W$_2$SSe$_3$ in P3m1, no. 156
functional: optB88-vdW
calculated largest eigenvalue gap in the neighborhood of the Fermi level: 0.914 eV
calculated HOMO-LUMO gap: 0.914 eV

BaCaSb$_4$ in Pm, no. 6, substitutional Ge on the Sb site (GeSb) (site 4 of 4), 1 of 16 replaced
functional: PW91
density of states within about 0.4 eV of the Fermi energy: 0.256 states/eV per atom

Hf$_2$S$_3$Se in Cm, no. 8
functional: PET-OMAD-S+D3(BJ) (machine-learned potential)
mean atomic volume: 21 Å3/atom

WC in P63/mmc, (10-10) surface, 10.1 Å film
functional: PBE
work function φ: 4.6 eV
experiment: WC (P-6m2): work function 3.6 eV (Richardson value, A = 2.7 A/cm2K2, thermionic emission)

W$_3$SiC$_4$ in P$\bar{4}$3m, no. 215
functional: revPBE
ΔH$_f$: 0.4 eV per atom

TiClF (11$\bar{2}$0) in P6$_3$/mmc, no. 194, 4.0 Å slab
functional: PBEsol
magnetic moment per atom: 0.7 μ_B/atom

B$_2$AsSb in P$\bar{4}$m2, no. 115
functional: revTPSS
remark: doubtful: the k-points may have missed a band edge, or a crossing of bands
calculated largest eigenvalue gap in the neighborhood of the Fermi level: 0.757 eV
calculated HOMO-LUMO gap: 0.757 eV

ScInGa$_2$O$_6$ in R3, no. 146
functional: MACE-MPA-0 (machine-learned potential)
elastic stiffness c44: 69.89 GPa
Poisson's ratio (Voigt–Reuss–Hill average): 0.319
speed of sound (longitudinal, polycrystalline): 6.845 km s⁻¹
shear sound speed (polycrystalline): 3.531 km s⁻¹
θ$_D$ from the mean sound velocity: 525.1 K

hexagonal CdTe, neutral Cd monovacancy (VCd), supercell of 36 atoms
functional: HSEsol
total spin moment per cell: 2 μ_B
maximum local spin moment: 0.162 μ_B

Au$_2$Cu$_5$ in C2/m, no. 12
functional: PET-OMat-S (machine-learned potential)
ΔH$_f$: 0.0 eV per atom

Bi2Te2S in R3m, sheet, 1 layer
functional: HSE06@PBE
remark: doubtful
ionization potential (IP): 5.6 eV

BaZnSbF in P4/nmm, no. 129, substitutional In on the Zn site (InZn), 1 of 8 replaced
functional: r2SCAN
substitution energy E$_{sub}$: 0.3 eV

PbPTe$_3$ in R$\bar{3}$, no. 148, freestanding sheet, 2-layer slab
functional: LDA
cleavage energy: 0.2 J/m2

ScY$_2$AlN$_4$ in P$\bar{4}$2m, no. 111, neutral Sc monovacancy (VSc), supercell of 32 atoms
functional: PBEsol
average outward breathing displacement of the defect's nearest neighbours: 0.359 Å
maximum atomic displacement in the host lattice: 0.387 Å

Ti$_2$Ta$_2$Si$_3$Ge in Pm, no. 6, substitutional In on the Ge site (InGe), 1 of 4 replaced
functional: rev-vdW-DF2
remark: doubtful: it includes the strain energy of another functional's geometry
substitution energy E$_{sub}$: 0.9 eV

Al$_3$As$_2$Bi in I$\bar{4}$m2, no. 119
functional: PBE
mean atomic volume: 27 Å3/atom

SnGeSi$_4$ in P$\bar{1}$, no. 2, neutral Ge monovacancy (VGe), relative to the pure elements, supercell of 36 atoms
functional: PBE
remark: doubtful: it includes the strain energy of another functional's geometry
defect formation enthalpy ΔH$_f$: 2.5 eV

WSTe in R3m, no. 160, freestanding sheet, 2-layer slab
functional: r2SCAN
remark: doubtful
conduction band minimum below the vacuum level: 3.0 eV

InSe in Pnnm, (001) surface, 6.2 Å film
functional: MACE-MPA-0+D3(BJ) (machine-learned potential)
surface formation energy: 0.6 J/m2

Pt$_3$Se$_5$S, freestanding sheet
functional: PBEsol
lattice parameter a: 6.353 Å
unit cell dimension b: 11.01 Å
average nearest-neighbor distance: 2.451 Å
vertical distance between the top and bottom atoms: 2.623 Å
average distance d$_{avg}$ from S to the 3 nearest atoms: 2.395 Å

rutile NiF$_2$ in P4$_2$/mnm, no. 136
functional: PBEsol
lattice parameter a: 4.634 Å
unit-cell edge length c: 3.039 Å
experiment: a = 4.65, c = 3.083 Å (rutile)

CdGeN$_2$, slab model of the (11$\bar{2}$0) surface, ~8 Å thick, indexed on the ordered crystal's axes, outermost Cd replaced by Zn
functional: HSEsol
remark: doubtful: the step to a band edge, which was taken from another method's bands, may not hold here
calculated smallest direct gap: 0.726 eV

PtCu4 in Immm, (001) surface, 6.5 Å film
functional: SevenNet-l3i5 (machine-learned potential)
surface formation energy: 1.9 J/m2

TiMoN$_2$ in P$\bar{6}$m2, no. 187
functional: PBEsol
lowest optical phonon frequency at Γ (imaginary shown as negative): 246.8 1/cm

Sc$_2$InAl$_3$N$_6$ in Amm2, no. 38, neutral Sc monovacancy (VSc) (site 1 of 2), supercell of 24 atoms
functional: revTPSS
remark: doubtful: the moment doesn't fit the electron count, so bands are partly filled on this k-mesh
total spin moment per cell: 1.875 μ_B
maximum local spin moment: 0.424 μ_B

Sc4AlN5 in I4/mmm, (110) surface, 4.4 Å film
functional: PBEsol
surface formation energy: 1.3 J/m2

PtNiSi$_2$ in Pmn2$_1$, no. 31
functional: LDA
remark: doubtful: it includes the strain energy of another functional's geometry
ΔH$_f$: -0.6 eV per atom

TiN (001), 10.4 Å slab
functional: PBE
work function φ: 2.8 eV
experiment: TiN (Fm-3m): work function 4.5 eV

HfSiO$_4$ (100) in P$\bar{4}$2$_1$m, no. 113, 9.0 Å slab
functional: PBEsol
ionization potential (IP): 7.5 eV

bcc Fe in Im-3m
functional: AM05
total spin moment per cell: 36.33 μ_B
maximum local spin moment: 2.258 μ_B
experiment: ordered moment 2.2 μB (bcc, for Fe, 0 K, neutron diffraction)

ZnAlGaSe$_4$ in I$\bar{4}$, no. 82, substitutional Ge on the Ga site (GeGa), 1 of 5 replaced
functional: LDA
total spin moment per cell: 0.967 μ_B
maximum local spin moment: 0.167 μ_B

Sc$_3$InN$_4$ (110) in P4/mmm, no. 123, 6.8 Å slab
functional: LDA
calculated smallest direct gap: 1.042 eV